Calculated properties

At the DD-RSH-CAM level, the point defect Re_Ta in anosovite-type tritantalum pentanitride (8f Wyckoff site, 6 N neighbours, mean distance 2.09 Å) shows a ZPL (h⁺ capture at q = +1) of 1.34 eV, a Franck-Condon shift dFC for capture of a hole by a center of charge +1 of 0.61 eV, a mean phonon energy ħω for hole capture at q = +1 of 64 meV, a lower bound on the HR factor for hole capture at charge +1 of 9.4, a classical barrier for nonradiative hole capture in charge state +1 of 0.22 eV and an Eem (radiative h⁺ capture, initial charge +1) of 0.73 eV.

According to r2SCAN, S on C's site at the 90° Shockley partial in C [Fd-3m] (Burgers vector 1/6⟨112⟩, line along ⟨110⟩, glide plane (111), core structure: glide set, with the double-period reconstruction, one defect per 10.1 Å of line) has a nearest-neighbor distance of S at the dislocation core, charge state 0 of 1.74 Å, a Löwdin Q(S), core site, charge state 0 of 1.00 e, a core-centre distance of the minimum-energy site, charge 0 of 1.8 Å and a percentage excess in Voronoi volume, in the pristine core, at its preferred site in charge state 0 of 6.2 %.

At the r2SCAN+rVV10 level, GeH4 adsorbed on bare wurtzite-phase ZnO(10-10) (undissociated, 0.75 molecules/nm²) (remark: at best metastable, as a reacted form is lower in r2SCAN+rVV10) shows a deformation energy of the surface of 0.05 eV, a deformation energy of the adsorbate of 0.02 eV, an adsorbate-surface interaction energy E_int at the adsorbed geometry of -0.61 eV, an adsorption energy contribution from nonlocal vdW correlation of -0.19 eV, a ΔZPE_ads of 0.03 eV and a largest harmonic wavenumber of the adsorbed species of 2228 1/cm.

At the PBEsol level, hexagonal indium(III) phosphide [P63mc, #186] (wurtzite phase, under uniaxial tensile stress in the [2-1-10] direction) shows a σ_true (tension, ε = 1%) of 0.86 GPa, a σ_true (tension, ε = 2.5%) of 2.09 GPa, a σ_true (tension, ε = 5%) of 3.94 GPa, a σ_true (tension, ε = 7.5%) of 5.59 GPa, a σ_true (tension, ε = 10%) of 6.96 GPa and a σ_true (tension, ε = 12.5%) of 8.07 GPa.

According to HSE06-D3(BJ)//r2SCAN+rVV10 with a CCSD(T) cluster correction, the etch step (*GeH)(*Si)2Si(OH) + HCl(g) → (*GeH)(*Si)2SiCl + H2O(g) (HCl replacing OH) on dimerized Si0.5Ge0.5(100) with OH at the Si end and H at the Ge end of each dimer, on alternating sides of the row (silicon atom with starting bonds of 1.66 Å to oxygen, 2.35 and 2.36 Å to silicon and 2.47 Å to germanium, losing the 1.66 Å bond, 1.22 nm² simulation cell) (remark: r2SCAN+rVV10 missed its lab check on barriers; one random arrangement of the alloy) has a barrier height ΔE‡ above the adsorbed pre-reaction complex of 0.91 eV, a transition-state energy minus the sum of the isolated reactant energies of 0.51 eV and a reverse barrier from the adsorbed products of 1.12 eV.

According to r2SCAN+rVV10, a Cl atom (bonded to Mo, and to 2 Cu of the surface) of intact adsorbed MoO2Cl2 on bare Cu(100) (coverage 0.99 per nm²) (remark: at best metastable, as a reacted form is lower) has a bond distance R(Cl–Mo) of 2.64 Å, a length of the shortest bond from chlorine to surface copper of 2.33 Å, a Cl-Cu bond length to surface (max) of 2.48 Å and a height above the topmost non-hydrogen atom of the adsorbate-free surface of 2.1 Å.

According to r2SCAN, hydrogen interstitial (H_i) in amorphous In-Ti oxide with In:Ti = 5:1 (charge state q = -1, hydroxyl with r(O–In) = 2.10, 2.13 Å and r(H···O) = 1.64 Å to the next O) (remark: a learned potential made the glass; this method's wavenumbers just missed their lab check) has a harmonic O-H stretching frequency of 2992 1/cm, a R_O-H of 1.000 Å and a net Bader charge of H of 0.62 e.

According to r2SCAN+rVV10, initially bare 4H-SiC(11-20), after adsorbing 14.9 Br per nm² (1.07 nm² cell) (remark: a rebuilt layer, which a real surface needn't reach) has an initial mean Bader charge of surface Si later bonded to 1 added Br of 2.82 e, a mean Bader charge of surface Si bonded to 1 added Br, after modification of 2.80 e, a mean d(Si–C) of intact back bonds, pre-modification, surface Si receiving 1 added Br of 1.845 Å and a mean Si–C back-bond length after modification, intact back bonds of surface Si bonded to 1 added Br of 1.838 Å.

At the r2SCAN level, an In atom (bonded to 6 O; 3.13 Å from the defect) at an O vacancy holding two H (charge 0; as two H on metals; the missing O was bonded to 1 In and 2 Ga; nearest metals Ga at 2.1 Å, In at 2.1 Å, Ga at 2.4 Å, Ga at 3.2 Å and In at 3.7 Å) in a-In–Ga–Zn–O with cation ratio In:Ga:Zn = 3:2:1 (remark: not checked against measurements; a learned potential made the glass; with the core hole its sign may differ) shows an initial-state contribution to the In 1s binding energy shift from the average over In atoms in the defect-free film of -0.01 eV and an initial-state ΔBE(In 1s) vs. the same atom without the defect of 0.09 eV.

At the PBE0-D3(BJ) on r2SCAN+rVV10 geometries level, the reaction P=O + H2 → P(H)-OH of one molecule with one P=O bond in phosphosilicate glass with one P to eight Si (modelled as Si32P4O74) (at one 1.45 Å bond picked for a low transition state, with the attacked P bonded to 4 O, and the double bond's O to 1 P) (remark: the glass is a bond-switching model; the highest of 2 saddles; a higher saddle may lie on the way) shows a calculated band gap Eg at Γ for the transition structure of 7.23 eV.

At the r2SCAN+rVV10 level, β-Si3N4(10-10) with 4.5 NH2 and 4.5 NH per nm², after replacing 0.8 NH2 per nm² by F (1.32 nm² cell) (remark: from a provisional projection) shows an average F–Si ICOHP of added F bonded to 1 Si of -8.21 eV and a mean ICOBI per F–Si bond, added F with 1 Si neighbours of 0.59.

At the RPBE level, Al diffusion along the Σ3 (111)[1-10] symmetric tilt grain boundary in fcc Rh (remark: the same calculation in r2SCAN missed its lab check) shows a diffusion activation energy along [1-10], including any defect formation of 3.02 eV, a diffusion activation energy along [11-2], including any defect formation of 3.02 eV, an activation energy difference relative to bulk diffusion, along the easiest direction of -0.18 eV and an activation enthalpy of s·δ·Dgb relative to volume diffusion, lowest-energy direction of -0.25 eV.